Calculated properties

Calculations on Ta3W (Cmmm, no. 65) with HSE06 yield a cell volume per atom of 17 Å³ per atom.
Calculations on Ba9Te2Se (C2/m) with AM05 (remark: doubtful: it includes the strain energy of another functional's geometry) yield an enthalpy of mixing ΔH_mix from the R-3m end members Ba3Se and Ba3Te of 3.285 meV/atom.
Calculations on AgAuPt2Zr8 (I4/mmm, no. 139) (-2.4% biaxial strain in the (100) plane, other dimensions held) with r2SCAN+SOC yield an electronic density of states near the Fermi level (within about 0.4 eV) of 0.571 states/eV per atom.
Calculations on Mg2Si2Y (P4/mmm, no. 123) with r²SCAN (remark: without LO-TO splitting) yield a highest-frequency Γ mode without LO–TO splitting of 486 cm⁻¹.
Calculations on AlMnRu2 (R-3m, no. 166) with HSE06 yield a cell volume per atom of 13 Å³ per atom.
Calculations on AgSbF6 (silver hexafluoroantimonate) (R-3, no. 148) (at 6 GPa) with HSE06 yield a softest optical mode frequency at q = 0 (negative if unstable) of 84.80 cm⁻¹.
With rVV10, we obtain for InS4Sb (P2/m, no. 10) (-1.5% uniaxial strain along [010]) a cell volume per atom of 23 Å³ per atom.
Calculations on MgS3Zn2 (I-4m2, no. 119) (at 1 GPa) with r²SCAN yield a direction-averaged lattice contribution to the thermal conductivity at 300 K of 16.20 W/m·K, a κph(300 K) perpendicular to the c axis of 17.93 W/m·K and a directionally averaged lattice thermal conductivity at 300 K without isotope scattering of 16.89 W/m·K.
Calculations on Ba2F6Zn (P-3m1, no. 164) (+1.5% uniaxial strain along [0001]) with LDA yield a theoretical energy band gap of 6.3 eV.
With GGA-PBEsol, we obtain for Ag2AlInO4 (C2/m, no. 12) (remark: doubtful: it relaxed to a cell whose proportions differ from the given one's by over 8%) an electron band mass of 0.37 m₀.
With AM05, we obtain for AlAs3BIn (Cm, no. 8) (remark: doubtful: it includes the strain energy of another functional's geometry) a ΔHf of -0.1 eV atom⁻¹.
Calculations on MnFePt2Ni8 (C2/m) with LDA yield an electronic density of states near the Fermi level (within about 0.4 eV) of 1.290 states/eV per atom, a DOS spin polarization near EF of -32.89 % and a highest spin magnetic moment among all atomic sites of 3.152 Bohr magnetons.
Calculations on ScTa2Zn6 (P6/mmm, no. 191) with PET-OMat-S (machine-learned potential) (remark: without LO-TO splitting) yield a highest-frequency Γ mode without LO–TO splitting of 250 cm⁻¹.
With PET-OMAD-S (machine-learned potential), we obtain for AuCuHfIn (F-43m, no. 216) a B0 of 133 GPa.
With PBEsol+DMFT, we obtain for NiZn2Si (I4/mmm) (on the lattice of NiCu2Si) a highest long-lived on-site d-electron moment in the paramagnetic (PM) phase of 0.050 Bohr magnetons, a highest instantaneous on-site magnetic moment of the d electrons of 0.904 Bohr magnetons and a mass enhancement factor of 1.079.
Calculations on ScW4Zr (F-43m, no. 216) with PET-OMAD-S (machine-learned potential) yield a cell volume per atom of 18 Å³ per atom.
Calculations on AgSe3Ta (Cmcm, no. 63) with GGA-PBEsol yield a theoretical energy band gap of 0.0 eV.
Calculations on Hf2NSe (R3m, no. 160) with optB88-vdW yield a cell volume per atom of 16 Å³ per atom.
Calculations on Os2P2Y (I4/mmm, no. 139) with r2SCAN+rVV10 yield an electronic density of states near the Fermi level (within about 0.2 eV) of 0.292 states/eV per atom.
Calculations on Ga2LiRbS4 (I-4, no. 82) with GGA-PBEsol yield a static dielectric constant κ of 11.
Calculations on Nb6IrPt (Pm-3) with vdW-DF-cx yield a theoretical energy band gap of 0.0 eV.
With HSE06, we obtain for Te2TlY (R3m, no. 160) a theoretical direct band gap of 2.309 eV.
With HISS, we obtain for AlBa2Ga3Te8 (P-42m, no. 111) a vt (polycrystal) of 1.662 km/s and a Debye temperature (elastic) of 167.4 K.
Calculations on Ge2HfO8Zr (Cm, no. 8) (at 5 GPa) with optB88-vdW yield a cell volume per atom of 12 Å³ per atom.
With r²SCAN, we obtain for TiRhSn (P63/mmc) a room-temperature resistivity of 24 μΩ·cm.
With BEEF-vdW, we obtain for AuSbS2 (Pnma) a mh* (harmonic average over directions) of 1.004 m₀.
Calculations on GaAl3N2P2 (Pm) with MACE-MPA-0 (machine-learned potential) yield a cell volume per atom of 15 Å³ per atom.
With HSE06, we obtain for wurtzite indium antimonide (P63mc, no. 186) (-1.5% biaxial strain in the (0001) plane) a theoretical energy band gap of 0.4 eV. As measured, unstrained InSb (sphalerite, F-43m) has a band gap of 0.17 eV (300 K, direct).
Calculations on BGaLi2O4 (I-4, no. 82) with r²SCAN yield a theoretical direct band gap of 5.577 eV.
Calculations on F6TaZn (P312, no. 149) with GGA-PBEsol (remark: doubtful: a missing or small moment may come from starting with too little spin, or none) yield a ΔHf of -2.7 eV atom⁻¹.
Calculations on K2NaSc3Se6 (Cm, no. 8) with vdW-DF3-opt2 (remark: doubtful: it includes the strain energy of another functional's geometry) yield an enthalpy of mixing ΔH_mix from the R3m end members KScSe2 and NaScSe2 of 9.582 meV/atom.
Calculations on InLaO (P4/nmm, no. 129) with rMS-RPBEl (remark: doubtful) yield an electronic density of states near the Fermi level (within about 0.2 eV) of 0.446 states/eV per atom.